Computed values

At the GGA-PBE level, the corundum-type In2O3(0001) surface (R-3c) (7.4 Å thin film) shows a ⟨dNN⟩ of 2.089 Å, a slab thickness between the outermost nuclei of 4.965 Å and a shortest interatomic distance d_min of 2.010 Å.
At the PBE+D3(BJ) level, a sheet of PbSnO2 (P4/nmm) (4 layers) shows a ⟨dNN⟩ of 2.276 Å, a thickness excluding van der Waals radii of 17.15 Å and an average spacing between neighboring layers of 4.907 Å.
At the GGA-PBEsol level, the AlInCu2O4(11-20) surface (P-3m1) (6.1 Å thin film) shows a ⟨dNN⟩ of 1.849 Å, a slab thickness between the outermost nuclei of 5.080 Å and a shortest interatomic distance d_min of 1.804 Å.
At the GGA-PBE level, the (001) surface of GeSiO4 (P21) (14.3 Å film) shows a ⟨dNN⟩ of 1.654 Å, a slab thickness between the outermost nuclei of 13.93 Å and a shortest interatomic distance d_min of 1.623 Å.
At the GGA-PBE level, the HfGeO4(100) surface (Cmmm) (9.8 Å thin film) shows a ⟨dNN⟩ of 1.927 Å, a slab thickness between the outermost nuclei of 9.236 Å and a shortest interatomic distance d_min of 1.825 Å.
According to PBE+D3(BJ), a two-dimensional crystal of BO2N (Pmm2) (thickness 1 layer) has a ⟨dNN⟩ of 1.441 Å, a thickness excluding van der Waals radii of 2.633 Å, a cell length a of 2.347 Å and a lattice parameter b of 2.772 Å.
According to GGA-PBE, the (11-20) surface of delafossite AgRhO2 (R-3m) (7.8 Å film) has a ⟨dNN⟩ of 2.047 Å, a slab thickness between the outermost nuclei of 6.086 Å and a shortest interatomic distance d_min of 2.008 Å.
At the GGA-PBEsol level, the Re2Hf(10-10) surface (P63/mmc) (13.6 Å thin film) shows a ⟨dNN⟩ of 2.680 Å, a slab thickness between the outermost nuclei of 11.86 Å and a shortest interatomic distance d_min of 2.491 Å.